## SrBeAsH in P3m1, temperature: 300, grain: 50
Boltzmann equation in PET-MAD, on a structure that the potential relaxed and DFT didn't results
mean lattice thermal conductivity in grains of 50 nm at 300 K by the Boltzmann equation in a learned potential: 8.44 W/(m K)

## Au3InGa2O6 in P63/mcm, temperature: 300, grain: 50
Boltzmann equation in PET-MAD, on a structure that the potential relaxed and DFT didn't results
mean lattice thermal conductivity in grains of 50 nm at 300 K by the Boltzmann equation in a learned potential: 5.91 W/(m K)

## IrSbTe in P2₁3, temperature: 300, grain: 50
Boltzmann equation in PET-MAD, on a structure that the potential relaxed and DFT didn't results
mean lattice thermal conductivity in grains of 50 nm at 300 K by the Boltzmann equation in a learned potential: 6.32 W/(m K)

## SrHfAs2 in R-3m, temperature: 300, grain: 50
Boltzmann equation in PET-MAD, on a structure that the potential relaxed and DFT didn't results
mean lattice thermal conductivity in grains of 50 nm at 300 K by the Boltzmann equation in a learned potential: 2.95 W/(m K)

## AgSi4As3 in P-43m, temperature: 300, grain: 50
Boltzmann equation in PET-MAD, on a structure that the potential relaxed and DFT didn't results
mean lattice thermal conductivity in grains of 50 nm at 300 K by the Boltzmann equation in a learned potential: 1.78 W/(m K)

## Ag₃Au₃In₂Ga₄O₁₂ in P6̄2m, temperature: 300, grain: 50
Boltzmann equation in PET-MAD, on a structure that the potential relaxed and DFT didn't results
mean lattice thermal conductivity in grains of 50 nm at 300 K by the Boltzmann equation in a learned potential: 5.24 W/(m K)

## nickel dioxide in Fd3̄m, temperature: 300, grain: 50
Boltzmann equation in PET-MAD, on a structure that the potential relaxed and DFT didn't results
mean lattice thermal conductivity in grains of 50 nm at 300 K by the Boltzmann equation in a learned potential: 22.94 W/(m K)

## BaRu3PtAs12 in R-3, temperature: 300, grain: 50
Boltzmann equation in PET-MAD, on a structure that the potential relaxed and DFT didn't results
mean lattice thermal conductivity in grains of 50 nm at 300 K by the Boltzmann equation in a learned potential: 4.20 W/(m K)